HSE06 hybrid DFT run on wurtzite AlN, vacancy on the N sublattice (V_N), charge +2, spin 1/2, about C3v symmetry, nucleus: N with 4 Al at 1.83 to 1.92 Å, 1.83 Å from the atom with the most spin, mean of 6 alike finished: isotropic ¹⁴N hyperfine coupling a = 3.46 MHz, axial ¹⁴N hyperfine coupling b (A∥ = a + 2b) = 1.00 MHz, quadrupole coupling eQVzz/h of ¹⁴N = 0.42 MHz, field-gradient asymmetry η = 0.53, net spin on the atom (in its Voronoi cell) = 0.019 electrons, net s spin on the atom (in its PAW sphere) = 0.001 electrons
DD-PBE0 on HSE06 geometries run on monoclinic ZrO2, O-site N (N_O), charge +2, spin 1/2, on the O site with 3 Zr at a mean 2.09 Å, about C1 symmetry, nucleus: N with 1 O at 1.38 Å and 2 Zr at 2.15 to 2.26 Å, part of the defect and with the most spin finished: isotropic ¹⁴N hyperfine coupling a = 30.2 MHz, axial ¹⁴N hyperfine coupling b (A∥ = a + 2b) = 39.3 MHz, quadrupole coupling eQVzz/h of ¹⁴N = -6.80 MHz, net spin on the atom (in its Voronoi cell) = 0.765 electrons
r2SCAN on HSE06 geometries run on β-Si3N4, Mg–H complex (Mg_Si–H_i), charge 0, spin 1/2, about Cs symmetry, nucleus: N with 2 Si at 1.73 to 1.74 Å and 1 Mg at 1.94 Å, with the most spin (remark: in a test radical the isotropic part was over 25% off the all-electron value) finished: isotropic ¹⁴N hyperfine coupling a = 40.9 MHz, axial ¹⁴N hyperfine coupling b (A∥ = a + 2b) = 32.9 MHz
PBEsol on HSE06 geometries run on wurtzite GaN, N interstitial (N_i), charge +1, spin 1, about Cs symmetry, nucleus: N with 4 Ga at 1.91 to 1.96 Å, 2.87 Å from the atom with the most spin, mean of 4 alike finished: isotropic ¹⁴N hyperfine coupling a = 3.75 MHz, axial ¹⁴N hyperfine coupling b (A∥ = a + 2b) = 1.02 MHz, quadrupole coupling eQVzz/h of ¹⁴N = 0.44 MHz, net spin on the atom (in its Voronoi cell) = 0.037 electrons
r2SCAN on HSE06 geometries run on Si2N2O [Cmc21, #36], vacancy on the Si sublattice (V_Si), charge +1, spin 1/2, about C1 symmetry, nucleus: N with 3 Si at 1.72 Å, 2.77 Å from the atom with the most spin (remark: the state is in doubt; in a test radical the isotropic part was over 25% off the all-electron value) finished: isotropic ¹⁴N hyperfine coupling a = 0.25 MHz, axial ¹⁴N hyperfine coupling b (A∥ = a + 2b) = 1.08 MHz